r2SCAN+rVV10 run on short-circuited ZrN(111)/Al0.75Y0.25N(0001)/ZrN(111) capacitor with a wurtzite film and N-terminated electrodes, 8 cation planes thick, ordered alloy with zigzag chains of the rarer cation, rock-salt ZrN strained to fit the film, single domain, at the interface that the polarization points away from (remark: not checked against measurements; an electrode reconstructed; an interface reacted; the film reconstructed here) finished: surface density of contacts between the film's Al and the electrode's Zr = 16.1 per nm², shortest contact distance between film Al and electrode Zr atoms = 2.72 Å, mean interfacial bond length between film Al and electrode Zr = 3.12 Å, surface density of contacts between the film's Y and the electrode's Zr = 24.2 per nm², shortest contact distance between film Y and electrode Zr atoms = 3.47 Å, mean interfacial bond length between film Y and electrode Zr = 3.79 Å
DFT (r2SCAN) run on amorphous mixed oxide of indium, gallium and zinc in the atomic proportions 2:3:1, O atom (bonded to 2 In and 2 Ga at 1.88 to 2.26 Å), defect-free, quenched sample 3 (remark: such values missed their lab check; a learned potential made the glass) finished: ¹⁷O quadrupole coupling constant (C_Q) = 3.01 MHz, quadrupolar asymmetry parameter ηQ = 0.64
DFT-PBEsol run on CoSi2 [Fm-3m], randomly placed Sb atoms on Si sites, 12.1 per 100 lattice sites, or 18% of the Si sites finished: typical nearest-neighbour Sb–Sb separation = 2.95 Å, typical dNN(Sb→Co) = 2.42 Å, typical dNN(Sb→Si) = 2.76 Å, typical nearest-neighbour Co–Co separation = 3.72 Å, typical dNN(Co→Si) = 2.27 Å, typical nearest-neighbour Si–Si separation = 2.61 Å
ωB97M-V//ωB97X-D3(BJ) run on the gas-phase protolysis WOF4 + HBr → WOBrF3 + HF (remark: this method missed its lab check on transition metals' reaction enthalpies) finished: ΔH of reaction at 298 K = 32.0 kJ/mol, molar Gibbs energy change on reaction at 100 °C and a pressure of 1 bar = 28.8 kJ/mol, molar Gibbs energy change on reaction at 200 °C and a pressure of 1 bar = 28.0 kJ/mol, molar Gibbs energy change on reaction at 300 °C and a pressure of 1 bar = 27.2 kJ/mol, molar Gibbs energy change on reaction at 400 °C and a pressure of 1 bar = 26.4 kJ/mol
DD-PBE0 on HSE06 geometries run on cubic Y2O3 [Ia-3, No. 206], Al_Y–Si_Y complex, charge 0, spin 1/2, on the Y site with 6 O at a mean 2.28 Å and the Y site with 6 O at a mean 2.28 Å, about C1 symmetry, nucleus: Y with 6 O at 2.22 to 2.79 Å, 3.91 Å from the atom with the most spin (remark: this charge is never the stable one) finished: N↑ − N↓ in the atom's Voronoi cell = 0.215 electrons
one-shot HSE06 on r2SCAN+rVV10 orbitals and geometries run on a free-standing (111) film of 5 cation layers cut from cubic P-43m ZrO2, at -4.5% biaxial strain, bare, held to its symmetry (remark: not checked against measurements; keeps its phase only while its symmetry is held; the k-mesh can miss a band edge) finished: ionization energy at the positive polar face = 8.39 eV, ionization potential of the negatively polarized surface = 8.03 eV, P+ surface electron affinity = 2.73 eV, P− surface electron affinity = 2.37 eV, calculated energy band gap (counting any surface states) = 5.66 eV
LAK on r2SCAN geometries run on amorphous In-Ga-Zn oxide (In:Ga:Zn = 2:1:2), O atom (bonded to 4 Zn; 3.72 Å from the defect) at an O vacancy (charge +2; the missing O was bonded to 1 In and 3 Zn; nearest metals Zn at 1.9 Å, Zn at 2.4 Å, Zn at 2.4 Å, In at 2.6 Å and Zn at 3.1 Å) (remark: such values missed their lab check; a learned potential made the glass) finished: ¹⁷O quadrupole coupling constant (C_Q) = -1.88 MHz
HSE06 on r2SCAN+rVV10 geometries run on thulium-doped tetragonal ZrO2 (space group P42/nmc) with Tm on 6.25% of its cation sites and compensating vacancies on 1.56% of its O sites, stress-free, one quasi-random Zr30Tm2O63 cell (remark: not checked against measurements; 4f levels left out) finished: energy of the highest filled state with respect to the polar Pca2_1 phase's, with the anions as the alignment reference = -0.12 eV, ΔE_CBM vs polar Pca21 phase (anion alignment) = 0.67 eV